At the r2SCAN+rVV10 level, NiBBi in No. 12 shows a formation energy per atom of 0.0 eV atom⁻¹.

According to r2SCAN+rVV10, Zr2SnO6 in Pc has a volume of 12 A^3/atom.

According to DFT-r2SCAN, a (211) slab of strontium iodide in No. 61 has an ionization potential (IP) of 6.4 eV.

At the DFT-r2SCAN level, a (10-17) slab of Mn2Cu3Ga in No. 166 shows a γ_surf of 1.8 J/m2.